Computed values

At the LAK + a Boltzmann-Landauer line model level, a polycrystalline fcc Au interconnect line with no liner (aspect ratio 2, 295 K, diffuse walls, grain length = line width) (remark: not checked against measurements; some of the line model's inputs missed their lab checks; the functionals differ widely on the bulk resistivity; the grain boundaries' resistance may not be converged; the grain boundaries' resistance may depend on the cell) shows a resistance per length, 8 nm wide trench of 1220 Ω/μm, a resistance per length, 10 nm wide trench of 669 Ω/μm, a resistance per length, 15 nm wide trench of 232 Ω/μm, a resistance per length, 20 nm wide trench of 112 Ω/μm and a resistance per length, 50 nm wide trench of 12.7 Ω/μm.